- cotunnite-type MnF₂ in Pnma, no. 62: r²SCAN+U distance to the next valence band of its spin 0.02 eV
- MnZn₂MgS₄ in I4̄2m, no. 121: DFT-r2SCAN distance to the next valence band of its spin 0.09 eV
- Np₂TlK₃S₆ in C2/m, no. 12: r²SCAN+rVV10 distance to the next valence band of its spin 0.23 eV
- CuBiF₆ in R3̄, no. 148: DFT-r2SCAN distance to the next valence band of its spin 0.56 eV
- Ga₄InS₇ in Pmn2₁, no. 31: r²SCAN+rVV10 distance to the next valence band of its spin 0.00 eV
- RuScBa₂O₆ in Fm3̄m, no. 225: DFT-r2SCAN distance to the next valence band of its spin 0.29 eV
- Np(PO4)Cl in C2/m: DFT-r2SCAN distance to the next valence band of its spin 0.00 eV
- MnKRbSe₂S in C2/m, no. 12: r²SCAN+rVV10 distance to the next valence band of its spin 0.00 eV
- CoCuK₂Cl₆ in P1̄, no. 2: r²SCAN+U distance to the next valence band of its spin 0.01 eV
- BePuF5 in C2/c: DFT-r2SCAN distance to the next valence band of its spin 0.00 eV
- KMnAs in P4/nmm: r²SCAN+rVV10 distance to the next valence band of its spin 0.00 eV
- MoMgLiCl₆ in P3̄1c, no. 163: r²SCAN+U distance to the next valence band of its spin 0.02 eV
- Rb₂RhC₂O₆ in C2/m, no. 12: DFT-r2SCAN distance to the next valence band of its spin 0.05 eV
- Ag₂Rb₃HAs₄O₁₄ in P1̄, no. 2: DFT-r2SCAN distance to the next valence band of its spin 0.00 eV
- V₃O₂F₅ in Immm, no. 71: r²SCAN+U distance to the next valence band of its spin 0.00 eV
- MnPS3 in R-3: r²SCAN+rVV10 distance to the next valence band of its spin 0.00 eV
- TiGd₄O₄Se₄ in C2/m, no. 12: DFT-r2SCAN distance to the next valence band of its spin 0.01 eV
- Nb₂CoRa₃O₉ in P3̄m1, no. 164: r²SCAN+U distance to the next valence band of its spin 0.01 eV
- RhCoCsS₃ in P2₁/m, no. 11: DFT-r2SCAN distance to the next valence band of its spin 0.00 eV
- CuRbSbCl₆ in P1, no. 1: r²SCAN+rVV10 distance to the next valence band of its spin 0.08 eV
- ReK₂Br₂Cl₄ in C2/m, no. 12: r²SCAN+rVV10 distance to the next valence band of its spin 0.16 eV
- MnCu₂F₈ in I4̄2m, no. 121: r²SCAN+U distance to the next valence band of its spin 0.65 eV
- PuAg₂NaBr₆ in R3̄, no. 148: r²SCAN+rVV10 distance to the next valence band of its spin 0.17 eV, distance to the valence top of the other spin 0.77 eV
- OsLaSr₂O₆ in P2₁/c, no. 14: DFT-r2SCAN distance to the next valence band of its spin 0.08 eV